DFT results

formula & space group & system & theory & remark & result \\
\hline
rhombohedral NiCO$_3$ & R$\bar{3}$c & +2% [11$\bar{2}$0] uniaxial strain, lateral dimensions fixed & PBEsol & doubtful & direction-averaged hole mass m$_h$ (harmonic mean) 2.972 m_e \\
monoclinic B$_{12}$GeC$_2$ & Cm & - & PBEsol & - & cell parameter a 8.898 angstrom; b-axis lattice constant 5.700 angstrom; c 5.577 angstrom; D$_{calc}$ 3.125 g/cm3; average nearest-neighbour interatomic distance 1.655 angstrom; conventional unit cell angle β 121.7 deg \\